DFT results

ωB97X-D3(BJ) run on the gas-phase protolysis Rh(CH2CHCHCH2)Cp + HCl → Rh(CH2CHCHCH2)Cl + CpH finished: d(Rh–Cl) of the new bond in the first product = 2.24 Å, Mayer bond order (MBO) of the newly formed Rh–Cl bond in the first product = 0.85, charge on Rh in the first product from Hirshfeld population analysis = 0.33 e, new H–C bond length in the second product = 1.11 Å, BO_Mayer(H–C) of the new bond in product 2 = 0.92
ωB97X-D3(BJ) run on gas-phase conversion of Rh(CH₃O)Cl₂ to Rh(CH₃O)₂Cl via protonolysis by CH₃OH with release of HCl finished: Rh–Cl interatomic distance for the bond that reacts in the first reactant = 2.18 Å, first-reactant Mayer bond order for the Rh–Cl bond that undergoes reaction = 1.01, Hirshfeld charge of Rh in the first reactant = 0.48 e, H–O bond length (reacting bond, second reactant) = 0.96 Å, Mayer bond order of the second reactant's reacting hydrogen–oxygen bond = 0.98
ωB97X-D3(BJ) run on the gas-phase insertion RhCl3 + GeH2 → Rh(GeH2Cl)Cl2 (remark: a ground state's spin is unsure) finished: Rh–Cl interatomic distance for the bond that reacts in the first reactant = 2.16 Å, first-reactant Mayer bond order for the Rh–Cl bond that undergoes reaction = 1.09, Hirshfeld charge of Rh in the first reactant = 0.47 e